DFT results

crystal & symmetry & case & theory & remark & result & experiment \\
\hline
Si$_{4}$H & - & nanosheet, Cl substitution at the outermost H sites & DFT (PBEsol) & - & ionization potential 5.44 eV & - \\
h-magnesium oxide & - & neutral Mg vacancy (V$_\text{Mg}$), magnesium-rich, 32 atoms/cell & PET-OMat-S (machine-learned potential) & - & formation energy 8.07 eV & - \\
In2CS & R3m & neutral O interstitial, 28-atom cell, from the pure elements & SevenNet-0+D3(BJ) (machine-learned potential) & - & formation energy -1.82 eV & - \\
GeSi$_{7}$ & R3, No. 146 & neutral Si-on-Ge antisite (Si$_\text{Ge}$), silicon-rich, 32 atoms/cell & MS2 & doubtful: it includes the strain energy of another functional's geometry & formation energy 1.39 eV & - \\
AlGa$_{2}$As$_{2}$Sb & P3m1, No. 156 & (11-20) facet, 6.2 Å thick & DFT (PBEsol) & doubtful: the gap is so narrow that the bands may be crossed or inverted & calculated smallest direct gap 0.266 eV & - \\
wurtzite magnesium telluride & - & - & HSE06@PBE & - & calculated widest gap near the Fermi level 3.295 eV; calculated gap between filled and empty levels 3.295 eV & band gap 3.49 eV (β, wurtzite, direct) \\
HfTiO4 & C2/m & (100) surface, 6.1 Å film & r2SCAN+D3(BJ)-ATM & - & ionization potential 5.86 eV & - \\
ZnCdSe$_{2}$ & R3m, No. 160 & (11-20) facet, 10.3 Å thick & Stillinger-Weber (force field) & - & surface energy 0.83 J/m² & - \\
rhombohedral Sb2Se3 & R-3m & neutral Sb vacancy, 35-atom cell, Se-rich & PBE+D3(BJ) & - & formation energy 1.17 eV & - \\
Ti$_{2}$GeO$_{6}$ & C222, No. 21 & - & DFT (PBE) & doubtful & mean electron effective mass 1.58 electron masses & - \\
Ni$_{2}$SrAs$_{2}$ & Fmmm, No. 69 & - & revTPSS & - & density of states within about 0.4 eV of the Fermi level 0.641 states/eV per atom & - \\
silica & I4$_{1}$/amd, No. 141 & (100) facet, 5.3 Å thick & non-SCC DFTB (tight binding) & - & surface energy 0.83 J/m² & SiO2 (amorphous, fused silica): mean surface energy 0.3 J/m² (approximate, solid-vapour) \\
VNbBi$_{2}$O$_{8}$ & I-4m2, No. 119 & (100) facet, 3.7 Å thick & PET-MAD-S 1.6+D3(BJ) (machine-learned potential) & - & surface energy 0.56 J/m² & - \\
chromium(III) telluride & R-3, No. 148 & (11-20) facet, 6.8 Å thick & DFT (PBEsol) & - & surface energy 0.64 J/m² & - \\
Mg2Zn3O5 & Imm2 & N substituting for O (site 3 of 3), 10% N & DFT (PBEsol) & - & net spin moment of the cell 0.999 μB; largest spin moment on one atom 0.428 μB & - \\
Cu4Al3 & C2/m & (100) surface, 4.2 Å film & DFT (PBEsol) & - & work function 4.54 eV & - \\